{"compound": "trigonal Mo2S2SeTe", "space_group": "P3m1", "system": "neutral tellurium vacancy, pure-element reservoirs, 24-atom supercell", "method": "MACE-MPA-0+D3(BJ) (machine-learned potential)", "energy of formation [eV]": 1.51}